Simulation summary

clean wz-ZnO(10-10) surface, N atom (in C6H18N3Zr; bonded to 2 C and Zr) of the adsorbed product of the step Zr(NMe2)4 → Zr(NMe2)3* + NMe2*, adsorption density 0.75 nm⁻²
functional: PBEsol ΔSCF on r2SCAN+rVV10 geometries
remark: not checked against measurements; the product may have lower forms
core-level N 1s binding-energy shift (relative to N bonded to 2 C and Zr in gaseous Zr(NMe2)4): 0.36 eV